Simulation summary

- Ga3PAs2 (Cm, No. 8), uniaxial strain ∥ [001]: +2.4%: HSE06@PBE calculated band gap 1.14 eV
- ordered Na0.4Li0.6F (I4/mmm, No. 139), under biaxial strain of -1.5% in the (001) plane: PBEsol calculated band gap 7.06 eV
- Co2NiMn (I4/mmm, No. 139): PBE calculated band gap 0.00 eV
- ZrSn3S8, two-dimensional crystal: HSE06@PBE calculated band gap 1.69 eV